Calculated properties

r2SCAN+rVV10 run on amorphous InGaZnO4 with 6.9 OH per nm², surface O atom (bonded to Ga, and to Mo of the adsorbate; 0.3 Å above the adsorbate-free surface's top heavy atom) beside the adsorbed product of the step O-MoO2Cl* + H2O → O-MoO2(OH)* + HCl (earlier: MoO2Cl2 binds at O-H and loses Cl as HCl), coverage 0.86 per nm² (remark: one small patch, and a learned potential made the glass; the surface is metastable, as it has a lower form; the product may have lower forms) finished: d_O-Ga = 1.84 Å, oxygen–molybdenum bond distance to the adsorbate = 1.83 Å